At the HSE level, Ti-site Cu (CuTi) in rutile TiO<sub>2</sub> (P4<sub>2</sub>/mnm, no. 136) (charge -2, spin 1/2, about C2h symmetry, nucleus: Cu with 6 O at 1.97 to 2.10 Å, part of the defect and with the most spin) (remark: transition-metal guests' couplings missed their lab check; much of the isotropic part may be the PAW potential's error; the orbital term is left out, and may be large) shows a ⁶³Cu A-tensor eigenvalue with the smallest absolute value of -374 MHz, a principal copper-63 hyperfine component of intermediate magnitude of 377 MHz, a ⁶³Cu principal hyperfine coupling constant (largest in magnitude) of -626 MHz and an A<sub>iso</sub>^core(⁶³Cu) of -241 MHz.
According to HSE, the Cu–B complex (Cu<sub>i</sub>–B<sub>Si</sub>) in alpha-quartz SiO<sub>2</sub> (charge +1, spin 1/2, about C1 symmetry, nucleus: Cu with 3 O at 1.84 to 2.00 Å and 1 B at 2.53 Å, part of the defect and with the most spin) (remark: transition-metal guests' couplings missed their lab check; much of the isotropic part may be the PAW potential's error; the orbital term is left out, and may be large) has a ⁶³Cu A-tensor eigenvalue with the smallest absolute value of 54.0 MHz, a principal copper-63 hyperfine component of intermediate magnitude of 482 MHz, a ⁶³Cu principal hyperfine coupling constant (largest in magnitude) of -527 MHz and an A<sub>iso</sub>^core(⁶³Cu) of -228 MHz.